Simulation summary

Crystal	Method	Remark	Thermochemical reaction threshold ΔE(0 K) [eV]
gas-phase reaction e + Te(OH) → OH⁺ + Te + 2e	CCSD(T)//ωB97X-D3(BJ)	not checked against measurements	15.52
the gas-phase dissociative ionization e⁻ + TeH(SiMe3) → TeH + SiMe3⁺ + 2 e⁻	ωB97M-V//ωB97X-D3(BJ)	not checked against measurements	8.99
gas-phase dissociative electron attachment e⁻ + GaEt → Ga + C2H5⁻	CCSD(T)//ωB97X-D3(BJ)	not checked against measurements	2.66
the gas-phase ion-pair formation e⁻ + Al(NCO)2 → Al(NCO)⁺ + NCO⁻ + e⁻	B2GP-PLYP-D3(BJ)//ωB97X-D3(BJ)	not checked against measurements	8.78
reaction CHBrI2(g) + e⁻ → CBrI2(g) + H⁻(g)	r2SCAN-D4//ωB97X-D3(BJ)	not checked against measurements	2.98
gas-phase dissociative ionization e⁻ + Te(iPr)Cl → Te(iPr)⁺ + Cl + 2 e⁻	PBE0-D3(BJ)//ωB97X-D3(BJ)	not checked against measurements	10.75
the gas-phase dissociative ionization e⁻ + BMe2Br → BMe2 + Br⁺ + 2 e⁻	ωB97M-V//ωB97X-D3(BJ)	not checked against measurements	16.27
the gas-phase ion-pair formation e⁻ + S(OH)(OiPr) → S(OH)⁻ + OiPr⁺ (rearranged) + e⁻	CCSD(T)//ωB97X-D3(BJ)	not checked against measurements	6.92